S6 Se3 Te1 Zn10 in P1, triclinic was studied in PBE (remark: doubtful: it includes the strain energy of another functional's geometry), where its E_mix (ref. Zn₅S₃Se₂ and Zn₅S₃Te₂, both C2) equals 3.051 meV per atom.